DFT results

Task: estimate the PET-MAD, in a cluster expansion on structures that the potential relaxed and DFT didn't result for hexagonal La<sub>3</sub>PtIn<sub>5</sub> (P-62m) (pair: In Pt) (remark: not scaled to DFT).
Answer: ordering energy by a learned potential's cluster expansion, scaled to DFT 77 meV per atom